- Sc$_4$CSe$_2$ (No. 65): DFT-r2SCAN average partial charge on scandium by Bader partitioning 1.47 e, average partial charge on carbon by Bader partitioning -2.42 e, average partial charge on selenium by Bader partitioning -1.73 e
- Y$_2$FeRuO$_7$ (No. 74): r2SCAN+U average partial charge on yttrium by Bader partitioning 2.27 e, average partial charge on iron by Bader partitioning 1.96 e, average partial charge on ruthenium by Bader partitioning 2.15 e, average partial charge on oxygen by Bader partitioning -1.23 e
- LaCu$_2$Sb$_2$ (No. 63): DFT-r2SCAN average partial charge on lanthanum by Bader partitioning 1.51 e, average partial charge on copper by Bader partitioning -0.07 e, average partial charge on antimony by Bader partitioning -0.68 e
- LaNiIn$_3$ (No. 107): DFT-r2SCAN average partial charge on lanthanum by Bader partitioning 1.46 e, average partial charge on nickel by Bader partitioning -0.67 e, average partial charge on indium by Bader partitioning -0.26 e
- Y2Pt4Ga5 (Fmmm): DFT-r2SCAN average partial charge on yttrium by Bader partitioning 1.81 e, average partial charge on platinum by Bader partitioning -1.25 e, average partial charge on gallium by Bader partitioning 0.27 e
- KNa$_2$Tl$_3$I$_6$ (No. 12): r2SCAN+rVV10 average partial charge on potassium by Bader partitioning 0.81 e, average partial charge on sodium by Bader partitioning 0.87 e, average partial charge on thallium by Bader partitioning 0.59 e, average partial charge on iodine by Bader partitioning -0.72 e
- KScGeSe$_3$ (No. 11): r2SCAN+rVV10 average partial charge on potassium by Bader partitioning 0.82 e, average partial charge on scandium by Bader partitioning 1.80 e, average partial charge on germanium by Bader partitioning 0.56 e, average partial charge on selenium by Bader partitioning -1.06 e
- ordered SrSn$_{0.5}$Ge$_{0.5}$Te$_2$ (No. 10): r2SCAN+rVV10 average partial charge on strontium by Bader partitioning 1.45 e, average partial charge on tin by Bader partitioning 0.78 e, average partial charge on germanium by Bader partitioning 0.59 e, average partial charge on tellurium by Bader partitioning -1.07 e
- Ag$_2$GaTeSe$_4$ (No. 1): r2SCAN+rVV10 average partial charge on silver by Bader partitioning 0.33 e, average partial charge on gallium by Bader partitioning 1.05 e, average partial charge on tellurium by Bader partitioning 0.56 e, average partial charge on selenium by Bader partitioning -0.57 e
- ScMnPd$_2$ (No. 225): DFT-r2SCAN average partial charge on scandium by Bader partitioning 1.65 e, average partial charge on manganese by Bader partitioning 0.70 e, average partial charge on palladium by Bader partitioning -1.17 e
- Zr$_9$Re$_4$P (No. 194): DFT-r2SCAN average partial charge on zirconium by Bader partitioning 0.97 e, average partial charge on rhenium by Bader partitioning -1.65 e, average partial charge on phosphorus by Bader partitioning -2.15 e
- SnBiAs2 (R-3m): r2SCAN+rVV10 average partial charge on tin by Bader partitioning 0.75 e, average partial charge on bismuth by Bader partitioning 0.65 e, average partial charge on arsenic by Bader partitioning -0.70 e
- CsBiBrF$_3$ (No. 12): DFT-r2SCAN average partial charge on cesium by Bader partitioning 0.92 e, average partial charge on bismuth by Bader partitioning 2.08 e, average partial charge on bromine by Bader partitioning -0.69 e, average partial charge on fluorine by Bader partitioning -0.77 e
- Pd$_4$SnTe$_5$ (No. 12): r2SCAN+rVV10 average partial charge on palladium by Bader partitioning -0.27 e, average partial charge on tin by Bader partitioning 0.82 e, average partial charge on tellurium by Bader partitioning 0.05 e
- Sc11Fe4 (Fm-3m): DFT-r2SCAN average partial charge on scandium by Bader partitioning 1.14 e, average partial charge on iron by Bader partitioning -3.13 e
- Rb$_2$SbB$_3$O$_8$ (No. 14): DFT-r2SCAN average partial charge on rubidium by Bader partitioning 0.89 e, average partial charge on antimony by Bader partitioning 3.16 e, average partial charge on boron by Bader partitioning 2.43 e, average partial charge on oxygen by Bader partitioning -1.53 e
- CuMg30FeO32 (P4/mmm): r2SCAN+U average partial charge on copper by Bader partitioning 1.13 e, average partial charge on magnesium by Bader partitioning 1.74 e, average partial charge on iron by Bader partitioning 1.40 e, average partial charge on oxygen by Bader partitioning -1.71 e
- Ag$_5$Sn$_3$ (No. 63): DFT-r2SCAN average partial charge on silver by Bader partitioning -0.17 e, average partial charge on tin by Bader partitioning 0.28 e
- K$_6$Sn$_3$As$_5$ (No. 59): r2SCAN+rVV10 average partial charge on potassium by Bader partitioning 0.76 e, average partial charge on tin by Bader partitioning 0.44 e, average partial charge on arsenic by Bader partitioning -1.17 e
- LaNiCuZn$_2$ (No. 44): DFT-r2SCAN average partial charge on lanthanum by Bader partitioning 1.46 e, average partial charge on nickel by Bader partitioning -0.67 e, average partial charge on copper by Bader partitioning -0.34 e, average partial charge on zinc by Bader partitioning -0.23 e
- SmFeC2 (Amm2): DFT-r2SCAN average partial charge on samarium by Bader partitioning 1.71 e, average partial charge on iron by Bader partitioning 0.42 e, average partial charge on carbon by Bader partitioning -1.07 e
- VCr2Pd8 (C2/m): DFT-r2SCAN average partial charge on vanadium by Bader partitioning 1.29 e, average partial charge on chromium by Bader partitioning 0.94 e, average partial charge on palladium by Bader partitioning -0.40 e
- CoAl$_2$S$_4$ (No. 227): DFT-r2SCAN average partial charge on cobalt by Bader partitioning 0.98 e, average partial charge on aluminum by Bader partitioning 2.37 e, average partial charge on sulfur by Bader partitioning -1.43 e
- PaHSeCl (R3m): r2SCAN+rVV10 average partial charge on protactinium by Bader partitioning 2.16 e, average partial charge on hydrogen by Bader partitioning -0.56 e, average partial charge on selenium by Bader partitioning -0.92 e, average partial charge on chlorine by Bader partitioning -0.68 e